{"formula": "RuCoCuAl(110) slab", "sg": "F4̄3m", "case": "6.1 Å film", "xc": "PBEsol+DMFT", "maximum long-time d-shell magnetic moment in the paramagnetic phase [μB]": 1.116, "largest equal-time local magnetic moment of any d shell [μB]": 1.653, "quasiparticle mass enhancement": 2.176}
{"formula": "FePt₄", "sg": "I4/m", "xc": "PBEsol+DMFT", "maximum long-time d-shell magnetic moment in the paramagnetic phase [μB]": 2.815, "largest equal-time local magnetic moment of any d shell [μB]": 2.976}
{"formula": "CsMnCrF6", "sg": "P312", "case": "neutral Cr interstitial, 27-atom cell", "xc": "PBEsol+DMFT", "maximum long-time d-shell magnetic moment in the paramagnetic phase [μB]": 4.910, "largest equal-time local magnetic moment of any d shell [μB]": 4.919}
{"formula": "FeAsO₄", "sg": "Pmn2₁", "xc": "PBEsol+DMFT", "remark": "not the ground state", "maximum long-time d-shell magnetic moment in the paramagnetic phase [μB]": 4.715, "largest equal-time local magnetic moment of any d shell [μB]": 4.742}
{"formula": "Mn₂TiS₄(010) slab", "sg": "Cm", "case": "6.4 Å film", "xc": "PBEsol+DMFT", "maximum long-time d-shell magnetic moment in the paramagnetic phase [μB]": 3.679, "largest equal-time local magnetic moment of any d shell [μB]": 3.831}
{"formula": "Ni₃Fe", "sg": "P4/nmm", "xc": "PBEsol+DMFT", "maximum long-time d-shell magnetic moment in the paramagnetic phase [μB]": 2.040, "largest equal-time local magnetic moment of any d shell [μB]": 2.523}
{"formula": "antiperovskite Cr₃NAs(100) slab", "case": "10.5 Å film", "xc": "PBEsol+DMFT", "maximum long-time d-shell magnetic moment in the paramagnetic phase [μB]": 3.915, "largest equal-time local magnetic moment of any d shell [μB]": 4.076}
{"formula": "Nb₅Si₂P", "sg": "Fmmm", "xc": "PBEsol+DMFT", "maximum long-time d-shell magnetic moment in the paramagnetic phase [μB]": 0.060, "largest equal-time local magnetic moment of any d shell [μB]": 1.719}
{"formula": "FePt4Pd4", "sg": "I4/mmm", "xc": "PBEsol+DMFT", "maximum long-time d-shell magnetic moment in the paramagnetic phase [μB]": 2.964, "largest equal-time local magnetic moment of any d shell [μB]": 3.094}
{"formula": "SrVZnF6", "sg": "P312", "xc": "PBEsol+DMFT", "maximum long-time d-shell magnetic moment in the paramagnetic phase [μB]": 2.994, "largest equal-time local magnetic moment of any d shell [μB]": 3.019}
{"formula": "NbNi₂(001) slab", "sg": "I4/mmm", "case": "11.7 Å film", "xc": "PBEsol+DMFT", "maximum long-time d-shell magnetic moment in the paramagnetic phase [μB]": 0.133, "largest equal-time local magnetic moment of any d shell [μB]": 1.771, "quasiparticle mass enhancement": 1.293}
{"formula": "Cs₂CuNiAs₂", "sg": "P1", "xc": "PBEsol+DMFT", "maximum long-time d-shell magnetic moment in the paramagnetic phase [μB]": 0.279, "largest equal-time local magnetic moment of any d shell [μB]": 1.030, "quasiparticle mass enhancement": 1.372}
{"formula": "Sc₂Pd₂Sn", "sg": "R3̄m", "xc": "PBEsol+DMFT", "maximum long-time d-shell magnetic moment in the paramagnetic phase [μB]": 0.012, "largest equal-time local magnetic moment of any d shell [μB]": 0.730, "quasiparticle mass enhancement": 1.004}
{"formula": "Heusler NbRu₂Al", "xc": "PBEsol+DMFT", "maximum long-time d-shell magnetic moment in the paramagnetic phase [μB]": 0.087, "largest equal-time local magnetic moment of any d shell [μB]": 1.649}
{"formula": "ordered Hf₀.₇₅Zr₀.₂₅Fe", "sg": "P4/mmm", "xc": "PBEsol+DMFT", "maximum long-time d-shell magnetic moment in the paramagnetic phase [μB]": 0.229, "largest equal-time local magnetic moment of any d shell [μB]": 1.672, "quasiparticle mass enhancement": 1.414}
{"formula": "ScCoNiGe₂", "sg": "I4̄m2", "xc": "PBEsol+DMFT", "maximum long-time d-shell magnetic moment in the paramagnetic phase [μB]": 0.451, "largest equal-time local magnetic moment of any d shell [μB]": 1.429}
{"formula": "Cu2Al5", "case": "(101) film, about 8 Å thick, with Ni for the outermost Cu", "xc": "PBEsol+DMFT", "maximum long-time d-shell magnetic moment in the paramagnetic phase [μB]": 0.084, "largest equal-time local magnetic moment of any d shell [μB]": 0.940, "quasiparticle mass enhancement": 1.094}
{"formula": "Bi2CuO4", "sg": "I4/mmm", "xc": "PBEsol+DMFT", "maximum long-time d-shell magnetic moment in the paramagnetic phase [μB]": 0.281, "largest equal-time local magnetic moment of any d shell [μB]": 0.803}
{"formula": "TiNbS4", "sg": "P2/m", "xc": "PBEsol+DMFT", "maximum long-time d-shell magnetic moment in the paramagnetic phase [μB]": 0.138, "largest equal-time local magnetic moment of any d shell [μB]": 1.666, "quasiparticle mass enhancement": 1.107}
{"formula": "cotunnite HfO2", "sg": "Pnma", "case": "Mn substituting for Hf, 1 in 8", "xc": "PBEsol+DMFT", "maximum long-time d-shell magnetic moment in the paramagnetic phase [μB]": 3.025, "largest equal-time local magnetic moment of any d shell [μB]": 3.226}
{"formula": "MgZrCo₄", "sg": "F4̄3m", "case": "Sn replacing Mg (Sn_Mg), 1 in 4", "xc": "PBEsol+DMFT", "maximum long-time d-shell magnetic moment in the paramagnetic phase [μB]": 0.413, "largest equal-time local magnetic moment of any d shell [μB]": 1.493}
{"formula": "Pd₅BiAs", "sg": "P4/mmm", "case": "neutral As-on-Bi antisite (As_Bi), 28-atom cell", "xc": "PBEsol+DMFT", "maximum long-time d-shell magnetic moment in the paramagnetic phase [μB]": 0.032, "largest equal-time local magnetic moment of any d shell [μB]": 0.727}
{"formula": "Mo₂Co₅Rh", "sg": "Amm2", "xc": "PBEsol+DMFT", "maximum long-time d-shell magnetic moment in the paramagnetic phase [μB]": 0.292, "largest equal-time local magnetic moment of any d shell [μB]": 1.773, "quasiparticle mass enhancement": 1.530}
{"formula": "D0c Pt₃Al", "case": "Pd replacing Al (Pd_Al), 1 in 8", "xc": "PBEsol+DMFT", "maximum long-time d-shell magnetic moment in the paramagnetic phase [μB]": 0.072, "largest equal-time local magnetic moment of any d shell [μB]": 0.765}